First-principles data

## monoclinic HfO2 (P21/c), interstitial H next to interstitial O, charge +1, on the O site with 3 Hf at 2.04 to 2.14 Å, atom: Hf with 8 O at 2.05 to 2.30 Å, 2.1 Å from the defect
r2SCAN ΔSCF results
remark: such values missed their lab check, which had only other elements; the frozen core may make Hf's shifts 10 to 20% too large
core-level Hf 4f binding-energy shift (relative to the perfect crystal): 0.43 eV
initial-state part of the Hf 4f shift (relative to the perfect crystal): 0.46 eV
final-state (screening) part of the Hf 4f shift (relative to the perfect crystal): -0.03 eV

## m-HfO2(001) on a-SiO2, Hf atom (bonded to 6 O at 2.10 to 2.52 Å and 1 Hf at 3.81 Å; 1.9 Å from the defect's centre; 1.4 Å into the monoclinic HfO2 from the interface) at an O vacancy (charge -1; spin moment 1 μB; 1.5 Å into the monoclinic HfO2 from the interface) in a stack
PBEsol ΔSCF on HSE06 geometries results
remark: atoms' shifts narrowly missed their lab check; one small model of the interface; the mean of any spin-split line; the frozen core made Hf's shifts 21% too large in test molecules
core-level Hf 4f binding-energy shift (relative to the mean line inside the monoclinic HfO2 without the defect): -0.99 eV

## monoclinic HfO2(010) slab contacted on both sides by TiN(001), with a surplus of 3.7 O atoms nm⁻², Hf atom (bonded to 5 O at 1.90 to 2.31 Å; 2.3 Å from the defect's centre; 3.0 Å into the monoclinic HfO2(010) from the electrode's outer plane) at an O vacancy (2.0 Å into the monoclinic HfO2(010) from the electrode's outer plane) in a stack
LAK ΔSCF on r2SCAN geometries results
remark: atoms' shifts narrowly missed their lab check; one small model of the interface; a lower structure may be missing; a final state screened by an electron from the metal, up to 1 eV under the poorly screened one; the shift's zero is unsure by a few tenths of an eV; the frozen core made Hf's shifts 21% too large in test molecules
core-level Hf 4f binding-energy shift (relative to the mean line 3 to 5.5 Å from the metal in the monoclinic HfO2(010) without the defect): -0.30 eV

## HfZrO4 (Pc), Al on Zr's site next to interstitial H, polar orthorhombic phase, Hf and Zr in alternate (001) planes, charge -2, atom: Hf with 1 H at 1.99 Å and 7 O at 2.03 to 2.36 Å, 2.0 Å from the defect
r2SCAN ΔSCF results
remark: such values missed their lab check, which had only other elements; the frozen core may make Hf's shifts 10 to 20% too large
core-level Hf 4f binding-energy shift (relative to the perfect crystal): -0.49 eV
initial-state part of the Hf 4f shift (relative to the perfect crystal): -0.36 eV
final-state (screening) part of the Hf 4f shift (relative to the perfect crystal): -0.13 eV

## a-Hf0.5Zr0.5O2/a-SiO2 stack, Hf atom (bonded to 5 O at 1.98 to 2.14 Å; 0.9 Å into the amorphous Hf0.5Zr0.5O2 from the interface) in a stack
PBEsol ΔSCF on HSE06 geometries results
remark: atoms' shifts narrowly missed their lab check; one small model of the interface; the frozen core made Hf's shifts 21% too large in test molecules
core-level Hf 4f binding-energy shift (relative to the mean line inside the amorphous Hf0.5Zr0.5O2): 0.18 eV
initial-state part of the Hf 4f shift (relative to the mean line inside the amorphous Hf0.5Zr0.5O2): -0.06 eV
final-state (screening) part of the Hf 4f shift (relative to the mean line inside the amorphous Hf0.5Zr0.5O2): 0.24 eV